Calculated properties

cubic Sc-Ni-Ga compound ScNi₂Ga (Fm3̄m) was studied in r2SCAN meta-GGA, where its E_f equals -0.6 eV per atom.
Within r2SCAN meta-GGA, orthorhombic vanadium gallium oxide (V₃GaO) (Cmcm) is found to have an E_f of -1.0 eV per atom.
tetragonal Hg₂CuBSe₄ (I4̄) was studied in HSE06 hybrid DFT, where its E_f equals -0.3 eV per atom.
Within r2SCAN meta-GGA, hcp elemental magnesium (P6₃/mmc) (no spin) is found to have an E_f of 0.0 eV per atom.